With PW6B95-D3(BJ)//ωB97X-D3(BJ), we obtain for the gas-phase oxidative addition Co(CO)2(NO) + SiH2Cl2 → CoH(SiHCl2)(CO)2(NO) (remark: the same calculation in ωB97M-V missed its lab check on transition metals' reaction enthalpies; spin-contaminated; the bond is only partly broken in the product) a H(products) − H(reactants) at 298 K of -43.2 kJ/mol.
Calculations on the gas-phase reaction Rh(CH2CHCH2)3 → Rh(CH2CHCH2) + CH2CHCH2CH2CHCH2 with CCSD(T)//PBE0-D3(BJ) (remark: not checked against measurements) yield a 298 K enthalpy of reaction of 233.0 kJ/mol.
Calculations on the gas-phase reaction PH3 → PH2 + H with ωB97M(2)//PBE0-D3(BJ) yield a 298 K enthalpy of reaction of 346.1 kJ/mol.
Calculations on the gas-phase oxidative addition PtCl2(CO) + H2 → PtH2Cl2(CO) with ωB97M-V//ωB97X-D3(BJ) (remark: this method missed its lab check on transition metals' reaction enthalpies; a species has a lower, rearranged form) yield a H(products) − H(reactants) at 298 K of -18.5 kJ/mol, a reaction Gibbs energy ΔrG at 100 °C and 1 bar of 20.4 kJ/mol, a reaction Gibbs energy ΔrG at 200 °C and 1 bar of 31.0 kJ/mol, a reaction Gibbs energy ΔrG at 300 °C and 1 bar of 41.6 kJ/mol and a reaction Gibbs energy ΔrG at 400 °C and 1 bar of 52.2 kJ/mol.